DFT results

Task: estimate the r2SCAN with spin–orbit coupling result for conduction-band electrons in aluminum nitride [R3m, No. 160].
Answer: Seebeck coefficient S at T = 600 K and doping concentration 1e+18 cm⁻³ -583 μV K⁻¹, Seebeck coefficient S at T = 600 K and doping concentration 1e+19 cm⁻³ -386 μV K⁻¹, Seebeck coefficient S at T = 600 K and doping concentration 1e+20 cm⁻³ -197 μV K⁻¹ and Seebeck coefficient S at T = 600 K and doping concentration 1e+21 cm⁻³ -57 μV K⁻¹

Q: What does r2SCAN with spin–orbit coupling give for holes in LaSeF [P-6m2]?
A: The Seebeck coefficient S at T = 600 K and doping concentration 1e+18 cm⁻³ is 612 μV K⁻¹, the Seebeck coefficient S at T = 600 K and doping concentration 1e+19 cm⁻³ is 416 μV K⁻¹, the Seebeck coefficient S at T = 600 K and doping concentration 1e+20 cm⁻³ is 234 μV K⁻¹ and the Seebeck coefficient S at T = 600 K and doping concentration 1e+21 cm⁻³ is 94 μV K⁻¹.

Task: estimate the r2SCAN with spin–orbit coupling result for conduction-band electrons in Ba<sub>8</sub>In<sub>8</sub>O<sub>19</sub> [Cm, No. 8].
Answer: Seebeck coefficient S at T = 600 K and doping concentration 1e+18 cm⁻³ -508 μV K⁻¹, Seebeck coefficient S at T = 600 K and doping concentration 1e+19 cm⁻³ -312 μV K⁻¹, Seebeck coefficient S at T = 600 K and doping concentration 1e+20 cm⁻³ -135 μV K⁻¹ and Seebeck coefficient S at T = 600 K and doping concentration 1e+21 cm⁻³ -19 μV K⁻¹

Task: estimate the HSE06 with spin–orbit coupling result for conduction-band electrons in NaNbO<sub>6</sub>Sr<sub>3</sub> [R-3c, No. 167].
Answer: Seebeck coefficient S at T = 600 K and doping concentration 1e+18 cm⁻³ -741 μV K⁻¹, Seebeck coefficient S at T = 600 K and doping concentration 1e+19 cm⁻³ -543 μV K⁻¹, Seebeck coefficient S at T = 600 K and doping concentration 1e+20 cm⁻³ -346 μV K⁻¹ and Seebeck coefficient S at T = 600 K and doping concentration 1e+21 cm⁻³ -154 μV K⁻¹

Q: What does r2SCAN with spin–orbit coupling give for electrons in BaIn2Se2S2 [Cccm]?
A: The Seebeck coefficient S at T = 600 K and doping concentration 1e+18 cm⁻³ is -542 μV K⁻¹, the Seebeck coefficient S at T = 600 K and doping concentration 1e+19 cm⁻³ is -351 μV K⁻¹, the Seebeck coefficient S at T = 600 K and doping concentration 1e+20 cm⁻³ is -191 μV K⁻¹ and the Seebeck coefficient S at T = 600 K and doping concentration 1e+21 cm⁻³ is -59 μV K⁻¹.

Task: estimate the r2SCAN with spin–orbit coupling result for conduction-band electrons in Ba<sub>2</sub>S<sub>3</sub>Sr [P-3m1, No. 164].
Answer: Seebeck coefficient S at T = 600 K and doping concentration 1e+18 cm⁻³ -593 μV K⁻¹, Seebeck coefficient S at T = 600 K and doping concentration 1e+19 cm⁻³ -395 μV K⁻¹, Seebeck coefficient S at T = 600 K and doping concentration 1e+20 cm⁻³ -205 μV K⁻¹ and Seebeck coefficient S at T = 600 K and doping concentration 1e+21 cm⁻³ -62 μV K⁻¹

Task: estimate the r2SCAN with spin–orbit coupling result for positive charge carriers (holes) in beta-zinc diphosphide (remark: The undoped crystal's own electrons and holes change the coefficient by 10 μV/K or more up to 10¹⁸ per cm³ at 900 K, and the second set's often at heavier doping and lower temperature too. Those values hang on the gap, and on giving electrons and holes the same relaxation time. r2SCAN usually makes a gap too narrow. HSE06 gives these bands a gap of 1.45 eV).
Answer: Seebeck coefficient S at T = 600 K and doping concentration 1e+18 cm⁻³ 587 μV K⁻¹, Seebeck coefficient S at T = 600 K and doping concentration 1e+19 cm⁻³ 390 μV K⁻¹, Seebeck coefficient S at T = 600 K and doping concentration 1e+20 cm⁻³ 200 μV K⁻¹ and Seebeck coefficient S at T = 600 K and doping concentration 1e+21 cm⁻³ 64 μV K⁻¹

Task: estimate the r2SCAN with spin–orbit coupling result for electrons in TaTe4 [P4/mcc] (remark: The undoped crystal's own electrons and holes change the coefficient by 10 μV/K or more up to 10²¹ per cm³ at 300 K, up to 10²¹ at 600 K and up to 10²¹ at 900 K, and the second set's often at heavier doping and lower temperature too. Those values hang on the overlap, and on giving electrons and holes the same relaxation time. r2SCAN can close a real gap. HSE06 gives these bands no gap).
Answer: Seebeck coefficient S at T = 600 K and doping concentration 1e+18 cm⁻³ -11 μV K⁻¹, Seebeck coefficient S at T = 600 K and doping concentration 1e+19 cm⁻³ -11 μV K⁻¹, Seebeck coefficient S at T = 600 K and doping concentration 1e+20 cm⁻³ -11 μV K⁻¹ and Seebeck coefficient S at T = 600 K and doping concentration 1e+21 cm⁻³ -6 μV K⁻¹

Q: What does r2SCAN with spin–orbit coupling give for conduction-band electrons in BaOSrTe [P4/nmm, No. 129]?
A: The Seebeck coefficient S at T = 600 K and doping concentration 1e+18 cm⁻³ is -481 μV K⁻¹, the Seebeck coefficient S at T = 600 K and doping concentration 1e+19 cm⁻³ is -286 μV K⁻¹ and the Seebeck coefficient S at T = 600 K and doping concentration 1e+20 cm⁻³ is -115 μV K⁻¹.

Task: estimate the HSE06 with spin–orbit coupling result for holes in ferroelectric LiTaO3 [R3c].
Answer: Seebeck coefficient S at T = 600 K and doping concentration 1e+18 cm⁻³ 833 μV K⁻¹, Seebeck coefficient S at T = 600 K and doping concentration 1e+19 cm⁻³ 635 μV K⁻¹, Seebeck coefficient S at T = 600 K and doping concentration 1e+20 cm⁻³ 438 μV K⁻¹ and Seebeck coefficient S at T = 600 K and doping concentration 1e+21 cm⁻³ 247 μV K⁻¹

Q: What does r2SCAN with spin–orbit coupling give for positive charge carriers (holes) in AlBBe [F-43m, No. 216] (remark: The undoped crystal's own electrons and holes change the coefficient by 10 μV/K or more up to 10²⁰ per cm³ at 300 K, up to 10²⁰ at 600 K and up to 10²⁰ at 900 K, and the second set's often at heavier doping and lower temperature too. Those values hang on the gap, and on giving electrons and holes the same relaxation time. r2SCAN can close a real gap. HSE06 gives these bands a gap of 0.24 eV)?
A: The Seebeck coefficient S at T = 600 K and doping concentration 1e+18 cm⁻³ is 22 μV K⁻¹, the Seebeck coefficient S at T = 600 K and doping concentration 1e+19 cm⁻³ is 36 μV K⁻¹, the Seebeck coefficient S at T = 600 K and doping concentration 1e+20 cm⁻³ is 123 μV K⁻¹ and the Seebeck coefficient S at T = 600 K and doping concentration 1e+21 cm⁻³ is 66 μV K⁻¹.

Task: estimate the r2SCAN with spin–orbit coupling result for conduction-band electrons in Na<sub>4</sub>O<sub>5</sub>Te [P-1, No. 2].
Answer: Seebeck coefficient S at T = 600 K and doping concentration 1e+18 cm⁻³ -486 μV K⁻¹, Seebeck coefficient S at T = 600 K and doping concentration 1e+19 cm⁻³ -290 μV K⁻¹ and Seebeck coefficient S at T = 600 K and doping concentration 1e+20 cm⁻³ -119 μV K⁻¹

Task: estimate the HSE06 with spin–orbit coupling result for conduction-band electrons in In<sub>4</sub>S<sub>4</sub>Si [Cc, No. 9].
Answer: Seebeck coefficient S at T = 600 K and doping concentration 1e+18 cm⁻³ -661 μV K⁻¹, Seebeck coefficient S at T = 600 K and doping concentration 1e+19 cm⁻³ -463 μV K⁻¹, Seebeck coefficient S at T = 600 K and doping concentration 1e+20 cm⁻³ -268 μV K⁻¹ and Seebeck coefficient S at T = 600 K and doping concentration 1e+21 cm⁻³ -81 μV K⁻¹

Task: estimate the r2SCAN with spin–orbit coupling result for electrons in Y3In3ZrSe8 [R-3m] (remark: The undoped crystal's own electrons and holes change the coefficient by 10 μV/K or more up to 10¹⁸ per cm³ at 300 K, up to 10¹⁹ at 600 K and up to 10²⁰ at 900 K, and the second set's often at heavier doping and lower temperature too. Those values, of which some even have their sign reversed, hang on the gap, and on giving electrons and holes the same relaxation time. r2SCAN usually makes a gap too narrow. HSE06 gives these bands a gap of 0.48 eV).
Answer: Seebeck coefficient S at T = 600 K and doping concentration 1e+18 cm⁻³ 92 μV K⁻¹, Seebeck coefficient S at T = 600 K and doping concentration 1e+19 cm⁻³ -149 μV K⁻¹, Seebeck coefficient S at T = 600 K and doping concentration 1e+20 cm⁻³ -198 μV K⁻¹ and Seebeck coefficient S at T = 600 K and doping concentration 1e+21 cm⁻³ -80 μV K⁻¹

Q: What does HSE06 with spin–orbit coupling give for positive charge carriers (holes) in AlCaGaSe<sub>4</sub> [P4/nbm, No. 125]?
A: The Seebeck coefficient S at T = 600 K and doping concentration 1e+18 cm⁻³ is 670 μV K⁻¹, the Seebeck coefficient S at T = 600 K and doping concentration 1e+19 cm⁻³ is 472 μV K⁻¹, the Seebeck coefficient S at T = 600 K and doping concentration 1e+20 cm⁻³ is 277 μV K⁻¹ and the Seebeck coefficient S at T = 600 K and doping concentration 1e+21 cm⁻³ is 102 μV K⁻¹.

Q: What does r2SCAN with spin–orbit coupling give for positive charge carriers (holes) in Cs<sub>2</sub>Pt<sub>3</sub>Se<sub>4</sub> [Fmmm, No. 69]?
A: The Seebeck coefficient S at T = 600 K and doping concentration 1e+18 cm⁻³ is 608 μV K⁻¹, the Seebeck coefficient S at T = 600 K and doping concentration 1e+19 cm⁻³ is 411 μV K⁻¹, the Seebeck coefficient S at T = 600 K and doping concentration 1e+20 cm⁻³ is 225 μV K⁻¹ and the Seebeck coefficient S at T = 600 K and doping concentration 1e+21 cm⁻³ is 96 μV K⁻¹.

Q: What does HSE06 with spin–orbit coupling give for conduction-band electrons in monoclinic double perovskite CaMoO<sub>6</sub>Sr<sub>2</sub>?
A: The Seebeck coefficient S at T = 600 K and doping concentration 1e+18 cm⁻³ is -705 μV K⁻¹, the Seebeck coefficient S at T = 600 K and doping concentration 1e+19 cm⁻³ is -507 μV K⁻¹, the Seebeck coefficient S at T = 600 K and doping concentration 1e+20 cm⁻³ is -313 μV K⁻¹ and the Seebeck coefficient S at T = 600 K and doping concentration 1e+21 cm⁻³ is -140 μV K⁻¹.

Task: estimate the HSE06 with spin–orbit coupling result for electrons in Hg2SnSe4 [I-4].
Answer: Seebeck coefficient S at T = 600 K and doping concentration 1e+18 cm⁻³ -299 μV K⁻¹, Seebeck coefficient S at T = 600 K and doping concentration 1e+19 cm⁻³ -130 μV K⁻¹ and Seebeck coefficient S at T = 600 K and doping concentration 1e+20 cm⁻³ -43 μV K⁻¹

Q: What does HSE06 with spin–orbit coupling give for holes in Hf3SiO8 [P-43m] (remark: The holes are so heavy that they may hop rather than move in bands, which the calculation assumes)?
A: The Seebeck coefficient S at T = 600 K and doping concentration 1e+18 cm⁻³ is 898 μV K⁻¹, the Seebeck coefficient S at T = 600 K and doping concentration 1e+19 cm⁻³ is 700 μV K⁻¹, the Seebeck coefficient S at T = 600 K and doping concentration 1e+20 cm⁻³ is 501 μV K⁻¹ and the Seebeck coefficient S at T = 600 K and doping concentration 1e+21 cm⁻³ is 302 μV K⁻¹.

Task: estimate the HSE06 with spin–orbit coupling result for conduction-band electrons in silver zinc tin sulfide [I-42m, No. 121].
Answer: Seebeck coefficient S at T = 600 K and doping concentration 1e+18 cm⁻³ -372 μV K⁻¹, Seebeck coefficient S at T = 600 K and doping concentration 1e+19 cm⁻³ -186 μV K⁻¹ and Seebeck coefficient S at T = 600 K and doping concentration 1e+20 cm⁻³ -62 μV K⁻¹

Q: What does HSE06 with spin–orbit coupling give for conduction-band electrons in CuLaSi [P6<sub>3</sub>/mmc, No. 194]?
A: The Seebeck coefficient S at T = 600 K and doping concentration 1e+18 cm⁻³ is -25 μV K⁻¹, the Seebeck coefficient S at T = 600 K and doping concentration 1e+19 cm⁻³ is -25 μV K⁻¹, the Seebeck coefficient S at T = 600 K and doping concentration 1e+20 cm⁻³ is -25 μV K⁻¹ and the Seebeck coefficient S at T = 600 K and doping concentration 1e+21 cm⁻³ is -26 μV K⁻¹.

Task: estimate the HSE06 with spin–orbit coupling result for electrons in Ga2Al4O9 [P-3c1].
Answer: Seebeck coefficient S at T = 600 K and doping concentration 1e+18 cm⁻³ -455 μV K⁻¹, Seebeck coefficient S at T = 600 K and doping concentration 1e+19 cm⁻³ -261 μV K⁻¹ and Seebeck coefficient S at T = 600 K and doping concentration 1e+20 cm⁻³ -101 μV K⁻¹

Task: estimate the r2SCAN with spin–orbit coupling result for conduction-band electrons in Bi<sub>2</sub>O<sub>9</sub>Si<sub>3</sub> [P6<sub>3</sub>/m, No. 176].
Answer: Seebeck coefficient S at T = 600 K and doping concentration 1e+18 cm⁻³ -651 μV K⁻¹, Seebeck coefficient S at T = 600 K and doping concentration 1e+19 cm⁻³ -453 μV K⁻¹, Seebeck coefficient S at T = 600 K and doping concentration 1e+20 cm⁻³ -260 μV K⁻¹ and Seebeck coefficient S at T = 600 K and doping concentration 1e+21 cm⁻³ -96 μV K⁻¹

Task: estimate the r2SCAN with spin–orbit coupling result for holes in InAl2As3 [Cc].
Answer: Seebeck coefficient S at T = 600 K and doping concentration 1e+18 cm⁻³ 603 μV K⁻¹, Seebeck coefficient S at T = 600 K and doping concentration 1e+19 cm⁻³ 406 μV K⁻¹, Seebeck coefficient S at T = 600 K and doping concentration 1e+20 cm⁻³ 223 μV K⁻¹ and Seebeck coefficient S at T = 600 K and doping concentration 1e+21 cm⁻³ 92 μV K⁻¹